β-Si3N4 [P6_3/m], Vac_N defect, charge -2, spin 1/2, on the N site with 3 Si at a mean 1.74 Å, about Cs symmetry, nucleus: Si with 4 N at 1.71 to 1.75 Å, 5.19 Å from the atom with the most spin, mean of 2 alike; DD-PBE0 on HSE06 geometries; N↑ − N↓ in the atom's Voronoi cell: 0.015 electrons
gas-phase electron-impact dissociative ionization TaF + e⁻ → Ta⁺ + F + 2e⁻; CCSD(T)//ωB97X-D3(BJ) (remark: not checked against measurements; spin-contaminated; an atom's spin-orbit lowering may be too small); thermochemical reaction threshold ΔE(0 K): 13.64 eV
gaseous Al(iBu)3, name: triisobutylaluminium (TIBA); binary-encounter-Bethe (BEB) theory on Hartree-Fock orbitals with an ωB97M-V threshold (remark: not checked against measurements); total electron impact ionisation cross-section at 10 eV: 0.443 Å²; total electron impact ionisation cross-section at 12 eV: 1.18 Å²; total electron impact ionisation cross-section at 15 eV: 4.25 Å²; total electron impact ionisation cross-section at 20 eV: 12.2 Å²; total electron impact ionisation cross-section at 30 eV: 23.9 Å²; total electron impact ionisation cross-section at 50 eV: 33.6 Å²
Ta2N [P-31m], Ni solute, chemical-potential range limited by precipitation of the pure elements or by vacancies forming spontaneously, without other compounds as competing phases; optB86b-vdW on r²SCAN geometries (remark: the same calculation in r2SCAN missed its lab check); equilibrium activation energy Q for diffusion via Ta vacancies in the Ta-rich limit, measured from its lowest-energy site: 5.49 eV; activation energy for Ta-vacancy-mediated diffusion at equilibrium under N-rich conditions, referenced to the most stable site: 3.94 eV